Simulation summary

r²SCAN+rVV10 gives SrPb2SnBr8 (P2/m) an occupation n_6s per Pb atom of 2.0, a Pb 6s-band center vs. VBM (occupied states) of -7.09 eV, an occupation n_6p per Pb atom of 1.3, an occupation n_5s per Sn atom of 1.9, a Sn 5s-band center vs. VBM (occupied states) of -5.04 eV and an occupation n_5p per Sn atom of 1.4.

DFT-r2SCAN predicts that Pt5GaP (P4/mmm) has an occupation n_5d per Pt atom of 8.9, a centre of gravity of the occupied Pt 5d states with respect to the Fermi energy of -3.84 eV, an occupation n_4s per Ga atom of 1.2, a centre of gravity of the occupied Ga 4s states with respect to the Fermi energy of -7.55 eV, an occupation n_4p per Ga atom of 2.2 and a centre of gravity of the occupied Ga 4p states with respect to the Fermi energy of -5.16 eV.